Sn₂Pb₂Ca₃SrO₁₂ (#1) was studied in r2SCAN, where its electron band mass equals 0.48 m_e. Within SCAN+rVV10, SrGe₂Br₃Cl₃ (#8) (remark: doubtful) is found to have an electron band mass of 0.74 m_e. Cs3BS2O (Pm) was studied in r2SCAN, where its electron band mass equals 0.73 m_e. ZnHfO3 (R-3) was studied in AK13, where its electron band mass equals 1.95 m_e. RbBrF₂ (#194) was studied in r2SCAN, where its electron band mass equals 1.14 m_e. CaSr₃K₂Rb₂P₄ (#42) was studied in PBEsol, where its electron band mass equals 0.26 m_e. Within PBEsol, Pb₂Hg₃Te₅ (lead mercury telluride) (#119) (remark: doubtful: the gap is so narrow that the bands may be inverted) is found to have an electron band mass of 0.46 m_e. SrSbH (#160) was studied in LDA (remark: doubtful: the gap is so narrow that the bands may be inverted), where its electron band mass equals 0.33 m_e. Within LDA, LiBeP (P4/nmm) (+1.5% uniaxial strain along [001], other dimensions held) is found to have an electron band mass of 0.33 m_e. Within PBEsol+D3(BJ), AgPO₃ (#12) is found to have an electron band mass of 0.43 m_e. CsIF₆ (#166) was studied in mBEEF (remark: doubtful), where its electron band mass equals 2.27 m_e. InGaAlP3 (P63mc) was studied in r2SCAN, where its electron band mass equals 0.32 m_e. KRbAg₂O₄ (potassium rubidium silver oxide) (#38) was studied in PBEsol, where its electron band mass equals 1.27 m_e. Within SCAN+rVV10, LiGaSi2O6 (C222) is found to have an electron band mass of 0.53 m_e. TiN₂O₆F₂ (#147) was studied in rVV10 (remark: doubtful), where its electron band mass equals 4.16 m_e. Within BEEF-vdW, AgCuAl₂Se₄ (silver copper aluminum selenide) (#121) is found to have an electron band mass of 0.12 m_e.